Task: estimate the mBEEF result for Sn substituting for Al in BeLa3AlS7 [P63] (1 in 4).
Answer: net μ_spin per cell 1 Bohr magnetons and largest local spin magnetic moment μ_spin 0.305 Bohr magnetons

Task: estimate the r2SCAN+rVV10 result for neutral Ga_Cr in CrGa3 [P42/mnm] (cell size N_atoms = 32) (remark: doubtful).
Answer: net μ_spin per cell 0.157 Bohr magnetons and largest local spin magnetic moment μ_spin 0.025 Bohr magnetons

Q: What does PBEsol+SOC give for Sn_Se in wurtzite MgSe (1-in-24 replacement)?
A: The net μ_spin per cell is 1.95 Bohr magnetons, the largest local spin magnetic moment μ_spin is 0.541 Bohr magnetons and the magnitude of the largest atomic orbital magnetic moment is 0.246 Bohr magnetons.

Task: estimate the r2SCAN+rVV10 result for N_S (site 1 of 3) in HfS3SeSn [P-1] (1-in-12 replacement).
Answer: net μ_spin per cell 1 Bohr magnetons and largest local spin magnetic moment μ_spin 0.769 Bohr magnetons

Task: estimate the DFT-PBEsol result for Se_I (site 4 of 5) in Cs2Hg3I8 [P1] (1-in-16 replacement).
Answer: net μ_spin per cell 1 Bohr magnetons and largest local spin magnetic moment μ_spin 0.383 Bohr magnetons

Task: estimate the r2SCAN+D3(BJ) result for neutral I_i in I6NbV [P-31m] (cell size N_atoms = 24) (remark: doubtful: the moment doesn't fit the electron count, so bands are partly filled on this k-mesh).
Answer: net μ_spin per cell 5.386 Bohr magnetons and largest local spin magnetic moment μ_spin 2.479 Bohr magnetons

Task: estimate the mBJ result for Sb_Mg in double perovskite Ba2MgMoO6 (1-in-4 replacement).
Answer: net μ_spin per cell 3 Bohr magnetons and largest local spin magnetic moment μ_spin 0.872 Bohr magnetons

Task: estimate the MS1 result for W_Sn in rock-salt SeSn (1-in-16 replacement) (remark: doubtful: the moment doesn't fit the electron count, so bands are partly filled on this k-mesh).
Answer: net μ_spin per cell 3.295 Bohr magnetons and largest local spin magnetic moment μ_spin 2.003 Bohr magnetons